Calculated properties

Task: estimate the MACE-MPA-0 (machine-learned potential) result for rhombohedral LaLuScAlO6 (R3) (remark: without LO-TO splitting).
Answer: top zone-centre optical mode 642 cm-1

Task: estimate the SevenNet-l3i5 (machine-learned potential) result for monoclinic SnSiO4 (P2) (remark: without LO-TO splitting).
Answer: top zone-centre optical mode 1024 cm-1